Simulation summary

At the PBE level, Bh-ordered CoPt shows a magnetic moment of 1.1 Bohr magnetons per atom. Experiment gives CoPt (L1_0, P4/mmm) a saturation moment per atom of 0.95 μB (sample only partially ordered, neutron diffraction).
According to PBE, Fe<sub>4</sub>Ni (R-3m) (at 6 GPa) (remark: doubtful) has a magnetic moment of 1.2 Bohr magnetons per atom. In experiments on Fe0.8Ni0.2 (alloy) at ambient pressure, the saturation moment per atom is 2.22 μB.